Calculated properties

crystal & space group & system & theory & remark & result \\
\hline
CdZn2O3 & Pm & Al substituting for Zn (site 2 of 4), 1 in 8 & r2SCAN+rVV10 & - & calculated maximum gap around the Fermi energy 0.451 eV; calculated gap between the highest occupied and lowest unoccupied levels 0.000 eV \\
Nb6WRh & I4/mmm & neutral W vacancy, 32-atom cell & hybrid DFT (HSE06) & - & electronic density of states near the Fermi level (within about 0.4 eV) 0.654 states/eV per atom \\
Mg3BN3 & P4/mmm & (110) surface, 10.9 Å film & HSE12s & - & calculated minimum direct band gap 1.892 eV \\
Nb5Fe4Si4 & I4/m & neutral Nb-on-Si antisite, 26-atom cell, from the pure elements & r2SCAN+rVV10 & doubtful: it includes the strain energy of another functional's geometry & formation energy 4.42 eV \\
NaLi4NBr2 & R-3m & (11-20) surface, 5.7 Å film & r2SCAN+D3(BJ)-ATM & - & valence band maximum below the vacuum level 3.39 eV \\
titanium germanide TiGe & Cmcm & (001) slab, 16.5 Å slab & optB86b-vdW & doubtful: it includes the strain energy of another functional's geometry & surface energy σ 1.68 J/m^2 \\
rubidium iridium oxide Rb$_4$IrO$_4$ & C2/m & neutral Rb vacancy (6-fold site), 36-atom supercell & DFT (PBEsol) & doubtful & calculated maximum gap around the Fermi energy 0.323 eV \\
CsMnF4 & P4/n & Zn substituting for Mn, 1 in 4 & TM & doubtful: it includes the strain energy of another functional's geometry & substitution energy 1.21 eV \\
intermetallic Rh$_7$Pd & Fm$\bar{3}$m & - & MS-B86bl & - & electronic density of states near the Fermi level (within about 0.4 eV) 1.459 states/eV per atom \\
molybdenum vanadium oxide Mo$_2$VO$_6$ & P4$_2$/mnm & neutral Mo vacancy, 36-atom supercell & DFT (LDA) & - & electronic density of states near the Fermi level (within about 0.4 eV) 0.418 states/eV per atom; spin polarisation in the vicinity of the Fermi level 21.05 %; M$_{tot}$ per cell 2.69 μB; max. atomic spin moment m$_s$ 1.006 μB \\
titanium vanadium aluminum nitride Ti$_3$VAl$_2$N$_2$ & P3m1 & - & DFT (PBEsol) & without LO-TO splitting & highest Γ-point phonon frequency 628 cm^-1 \\
Rh2CoSb & I4/mmm & - & DFT (r2SCAN) & - & cell volume per atom 14.6 Å³ per atom \\
CrSCl (chromium sulfide chloride) & P3m1 & free-standing 2D crystal, 3L & evGW0@r2SCAN & - & calculated bandgap energy 2.55 eV \\
Ti5Ga2Sn & Fmmm & - & DFT (LDA) & - & electronic density of states near the Fermi level (within about 0.4 eV) 1.256 states/eV per atom \\
Pt$_8$Ba$_4$As$_3$P & C222 & - & DFT (PBEsol) & - & cell volume per atom 26.8 Å³ per atom \\
hafnium tungsten oxide HfWO$_5$ & Pm & - & DFT (r2SCAN) & - & mean interatomic distance between tungsten and its 6 nearest neighbouring atoms 1.949 Å \\